First-principles data

Task: estimate the PBE result for Y₂InGaN₄ (#160) (remark: doubtful: it includes the strain energy of another functional's geometry).
Answer: formation energy -0.7 eV per atom

Q: What does r2SCAN give for Ti₄IrCu₃ (#123) (remark: doubtful: it includes the strain energy of another functional's geometry)?
A: The formation energy is -0.3 eV per atom.